Calculated properties

1. TaNbMnB4 (space group Imm2), (010) surface, 4.8 Å film: HSE06 (remark: doubtful: it includes the strain energy of another functional's geometry) γ_surf 3.66 J m-2